{"compound": "the gas-phase dissociative electron attachment e⁻ + TeH(NiPr2) → TeH⁻ + NiPr2", "method": "r2SCAN-D4//ωB97X-D3(BJ)", "remark": "not checked against measurements", "thermochemical threshold energy at 0 K [eV]": -0.62}
{"compound": "zinc-blende ZnS", "space_group": "F-43m", "system": "In on Zn's site", "method": "hybrid DFT (HSE06)", "remark": "a lower state may be missing; a charge may not be stable; this method missed its lab check on levels", "emission width at 300 K (hole capture at charge 0) [eV]": 0.47}
{"compound": "the reaction SiH2I2* → SiHI2* + H* on Si-terminated IrSi(011) (axes b < a < c) precovered with 2.5 CH2CHCH2 per nm²", "system": "1.57 nm² cell", "method": "RPBE//rev-vdW-DF2", "remark": "the layer rearranges into a higher form than its reference, and a lower one may exist", "reverse activation barrier from the separately adsorbed products [eV]": 1.98}
{"compound": "amorphous oxide of Ga and Zn in the atomic ratio 2:1", "system": "O atom (bonded to 2 Ga and 1 Zn at 1.83 to 2.02 Å), defect-free quenched configuration #7", "method": "r2SCAN with semicore states", "remark": "such values missed their lab check; a learned potential made the glass", "quadrupole coupling C_Q of ¹⁷O [MHz]": 5.06}
{"compound": "diffusion of the pair of substitutional Mg and a vacancy on Al sites along the Σ3 (112)[1-10] symmetric tilt grain boundary in L12 Al3Sc", "method": "RPBE", "remark": "not checked against measurements", "migration barrier (along [1-10]) [eV]": 1.19, "migration barrier (along [11-1]) [eV]": 1.21, "migration barrier in the easiest direction minus the bulk's [eV]": 0.24, "migration barrier in the easiest direction minus the bulk's, plus the segregation energy [eV]": -0.18}
{"compound": "N/1H-WS2 (one N atom, free-standing monolayer, one top-side V_S)", "method": "r2SCAN+rVV10", "remark": "barely checked against measurements", "binding energy (at its deepest site, against the free atom, positive if bound) [eV]": 6.17, "energy relative to ½ N2 (at its deepest site) [eV]": -1.39, "energy relative to an adatom on the pristine sheet (at its deepest site) [eV]": -5.26}
{"compound": "bare (110)-oriented molybdenum surface", "system": "C atom (bonded to 3 H and C; one of 8 alike) of intact adsorbed Hf(OiPr)4, θ = 0.65 nm⁻²", "method": "r2SCAN+rVV10", "shortest bond length C-H [Å]": 1.09, "longest bond length C-H [Å]": 1.10, "bond length C-C [Å]": 1.51, "height above the adsorbate-free surface's top heavy atom [Å]": 3.6}
{"compound": "initially bare Si(100), with buckled dimers (p(2×2)), after adsorbing 3.4 I per nm²", "system": "reaction 1/2 I2(g) → I(surface), 1.18 nm² cell", "method": "RPBE//r2SCAN+rVV10", "remark": "r2SCAN+rVV10 missed its lab check on metals", "mean reaction energy (from zero up to this coverage) [eV]": -1.52, "mean reaction energy (from 1.7 per nm² up to this coverage) [eV]": -1.49}
{"compound": "single-layer MoS2 loaded with 8.6 nm⁻² of added O", "system": "recoil ejection of SO from the surface, surface-normal impulse toward the vacuum on all of SO, linked to the slab by 2 S–O bonds, its S located 3.25 Å below the uppermost atom, 1.40 nm² cell at 0 K", "method": "r2SCAN molecular dynamics", "remark": "not checked against measurements; may be off, as the trajectory didn't conserve energy well; the threshold for a recoil of one of its atoms alone could be quite different", "threshold recoil energy (at which the S leaves as SO2) [eV]": 2.97}
{"compound": "substitutional Sn on an Zn site near the amorphous Al2O3/amorphous InGaZn4O7 interface", "system": "layer: amorphous Al2O3, distance from interface 2: 0.3 Å, bonded atoms: 3 O", "method": "hybrid DFT (HSE06)", "remark": "one site in one model; this method missed its lab check", "transition level above valence band of amorphous InGaZn4O7 (+2/0) [eV]": 1.89, "transition level below conduction band of amorphous InGaZn4O7 (+2/0) [eV]": 0.58, "transition level above valence band of amorphous Al2O3 (+2/0) [eV]": 1.98, "transition level below conduction band of amorphous Al2O3 (+2/0) [eV]": 3.46}
{"compound": "Hf at the [001] Σ13 (320) symmetric tilt grain boundary in fcc Cu", "system": "solute on the Cu site 1.3 Å away from the interface plane, boundary area of 0.69 nm² per solute atom", "method": "DFT (r2SCAN)", "remark": "this method missed its lab check", "segregation energy from a substitutional site in bulk Cu (negative if bound) [eV]": -0.25}
{"compound": "In-Ga-Zn oxide (amorphous, 2:1:2 metal atomic ratio)", "system": "Zn atom (bonded to 5 O; 2.63 Å from the defect) at interstitial H (charge -1; as a hydroxyl; nearest metals In at 2.6 Å, Zn at 2.6 Å, Zn at 2.6 Å, In at 2.7 Å and In at 2.8 Å)", "method": "DFT (r2SCAN)", "remark": "such values missed their lab check; a learned potential made the glass; it may ionize in a larger cell; metals trap two of the electrons, and in HSE06 such forms are almost never as stable as charge +1", "quadrupole coupling C_Q of ⁶⁷Zn [MHz]": 14.0, "field-gradient asymmetry η": 0.83}
{"compound": "wz-GaN:Mg,Sn with 16.7% Mg and 16.7% Sn as percentages of all cation sites", "system": "zero external stress, random alloy modelled by one Ga32Mg8Sn8N48 SQS", "method": "DFT (r2SCAN)", "remark": "not checked against measurements", "electromechanical coupling kt² [%]": 3.2}
{"compound": "amorphous oxide of In and Zn in the atomic ratio 5:1", "system": "In atom (with a share of the trapped electrons; neighbours O at 2.09, 2.11 and 2.15 Å; nearest metal In at 2.78 Å; 4.36 Å from the defect) at interstitial H (charge -1; as a hydroxyl; nearest metals Zn at 2.2 Å, In at 2.3 Å, In at 2.6 Å, In at 2.8 Å and In at 3.4 Å)", "method": "DFT (r2SCAN)", "remark": "a learned potential made the glass; it may ionize in a larger cell; metals trap two of the electrons, and in HSE06 such forms are almost never as stable as charge +1", "gain of s electrons in the atom's sphere (relative to the same atom without the defect)": 0.17}
{"compound": "Ta–O bond cleavage in TaO(OH)2-OTaO(OH)2 (a cluster model of Ta2O5) by F⁻ in aqueous solution", "system": "explicit solvation by 4 further H2O, 1 mol dm⁻³ etchant, mechanism in which the metal first coordinates the new ligand", "method": "r2SCAN-D4/SMD//B3LYP-D4", "remark": "this method missed its lab check; the change with temperature is unreliable; the metal has fewer neighbors than in many solids, so may react far more easily than its film; the metal may hold too few waters; ωB97M-V's barriers on metals are below measured ones; forms with a further bridge, which can be much lower, were left out", "log10 of the Eyring rate per bond in s⁻¹ (80 °C, 1 mol/L of etchant)": 4.6}
{"compound": "gas-phase protolysis Ti(N(CH3)2)2Cl2 + CH3OH → Ti(N(CH3)2)2(CH3O)Cl + HCl", "method": "ωB97X-D3(BJ)", "Ti-O distance (new bond in the first product) [Å]": 1.78, "Ti-O Mayer bond order (new bond in the first product)": 1.00, "Hirshfeld charge on the Ti in the first product [e]": 0.50, "H-Cl distance (new bond in the second product) [Å]": 1.28, "H-Cl Mayer bond order (new bond in the second product)": 0.99}
{"compound": "an O vacancy near the interface of orthorhombic Hf0.5Zr0.5O2(100) on amorphous Al2O3", "system": "2.9 Å into the amorphous Al2O3 from interface 2, at a site bonded to 3 Al", "method": "HISS", "remark": "one site in one model; shallow levels aren't counted; a lower structure may be missing", "stable charge with the Fermi level at the VBM of orthorhombic Hf0.5Zr0.5O2 [e]": 2, "stable charge with the Fermi level at the CBM of orthorhombic Hf0.5Zr0.5O2 [e]": 0.00}
{"compound": "subsurface interstitial H under the ferromagnetic Ni(111) surface", "system": "the most weakly bound atom of an adsorbed layer of 14.7 H atoms/nm² (7 per cell), with the others left on the surface, most stable site up to 2.15 Å deep", "method": "BEEF-vdW on rescaled rev-vdW-DF2 geometries", "remark": "the same calculation in rev-vdW-DF2 missed its lab check on pure metals", "energy relative to H on the surface [eV]": 0.49}
{"compound": "(2×1)-reconstructed Ge(100) with one H on every dimer atom after H→Cl exchange of 1.6 per nm²", "system": "reaction H(surface) + 1/2 Cl2(g) → Cl(surface) + 1/2 H2(g), cell area 1.28 nm²", "method": "rev-vdW-DF2//r2SCAN+rVV10", "remark": "r2SCAN+rVV10 missed its lab check on metals", "mean reaction energy (from zero up to this coverage) [eV]": -1.60}
{"compound": "Hf0.5Zr0.5O2 on Si(001) with an interfacial SiO2 layer", "system": "Hf atom (bonded to 6 O at 2.02 to 2.23 Å; 5.7 Å from the defect's centre; 4.8 Å into the amorphous Hf0.5Zr0.5O2 from the SiO2/Hf0.5Zr0.5O2 interface nearest the channel's upper face) at interstitial H (charge +1; 1.4 Å into the amorphous Hf0.5Zr0.5O2 from the SiO2/Hf0.5Zr0.5O2 interface nearest the channel's lower face) in a stack", "method": "PBEsol ΔSCF on HSE06 geometries", "remark": "atoms' shifts narrowly missed their lab check; one small model of the interface; without the defect, a final state kept from drawing electrons into an empty level; a final state kept from drawing electrons into an empty level; the frozen core made Hf's shifts 21% too large in test molecules", "core-level Hf 4f binding-energy shift (relative to the same atom without the defect) [eV]": -0.06, "initial-state part of the Hf 4f shift (relative to the same atom without the defect) [eV]": -0.09, "final-state (screening) part of the Hf 4f shift (relative to the same atom without the defect) [eV]": 0.03}
{"compound": "SiO2 on the polar planes of SiC (4H polytype)", "system": "Si dangling bond (backed by three C) with B in place of the Si (charge 0; 1.2 Å into the 4H-SiC from the interface at the Si face (0001) of 4H-SiC; nearest its centre are B at 0.0 Å, C at 1.6 Å and C at 1.6 Å) in a stack", "method": "PBEsol on HSE06 geometries", "remark": "atoms' shifts narrowly missed their lab check; one small model of the interface", "initial-state C 1s binding-energy shift caused by the defect (one atom 1.6 Å from the defect's centre, the lower in value of 2 sorts there) [eV]": 0.14, "initial-state C 1s binding-energy shift caused by the defect (one atom 1.6 Å from the defect's centre, the higher in value of 2 sorts there) [eV]": 0.25, "initial-state C 1s binding-energy shift caused by the defect (one atom 1.7 Å from the defect's centre) [eV]": 0.36, "initial-state Si 2p binding-energy shift caused by the defect (one atom 2.7 Å from the defect's centre, the lower in value of 2 sorts there) [eV]": 0.06, "initial-state Si 2p binding-energy shift caused by the defect (mean over 2 atoms 2.7 Å from the defect's centre, the higher in value of 2 sorts there) [eV]": 0.14, "initial-state Si 2p binding-energy shift caused by the defect (mean over 2 atoms 3.0 Å from the defect's centre, the lower in value of 2 sorts there) [eV]": -0.05}
{"compound": "monoclinic Ga2O3", "system": "Zr–Be defect pair (Zr_Ga–Be_Ga), charge +1, spin 1/2, on the Ga site with 4 O at a mean 1.84 Å and the Ga site with 6 O at a mean 2.00 Å, about C1 symmetry, nucleus: O with 1 Be at 1.61 Å and 2 Ga at 1.83 to 1.95 Å, 2.67 Å from the atom with the most spin", "method": "r2SCAN on HSE06 geometries", "quadrupole coupling eQVzz/h of ¹⁷O [MHz]": 5.08, "net spin on the atom (in its Voronoi cell) [electrons]": 0.037}
{"compound": "hafnon (HfSiO4)", "system": "P–F defect pair (P_Si–F_O), charge +1, spin 1/2, about Cs symmetry, nucleus: Hf with 7 O at 2.09 to 2.26 Å and 1 F at 2.22 Å, 3.52 Å from the atom with the most spin", "method": "hybrid DFT (HSE06)", "remark": "this charge is never the stable one; the isotropic part lacks core polarization", "principal ¹⁷⁷Hf hyperfine value (smallest in size) [MHz]": 14.6, "principal ¹⁷⁷Hf hyperfine value (middle in size) [MHz]": 14.7, "principal ¹⁷⁷Hf hyperfine value (largest in size) [MHz]": 19.5}
{"compound": "hcp Ru, (30-31)[1-210] symmetric tilt GB", "system": "uniaxial tension normal to the boundary at 0 K, in-plane lattice fixed, 60-site bicrystal, narrowest width 2.7 Å, boundary spacing 12 Å", "method": "DFT-PBEsol", "remark": "not checked against measurements; a lower structure of the boundary may exist; the cell's two boundaries interact", "change in the ideal tensile strength from the perfect crystal's (that being pulled the same way in its smallest cell) [%]": -36.4}